Task: estimate the LAK on r2SCAN geometries result for an O atom (bonded to 1 In, 1 Ga and 1 Zn; 2.51 Å from the defect) at an O vacancy holding one H (charge -1; as H on metal; the missing O was bonded to 2 In, 1 Ga and 1 Zn; nearest metals Zn at 1.6 Å, Ga at 2.2 Å, In at 2.4 Å, Ga at 3.1 Å and In at 3.3 Å) in InGaZnO$_{4}$ in the amorphous phase (remark: such values missed their lab check; a learned potential made the glass; metals trap two of the electrons, and in HSE06 such forms are almost never as stable as charge +1).
Answer: nuclear quadrupole coupling constant C_Q of ¹⁷O 2.54 MHz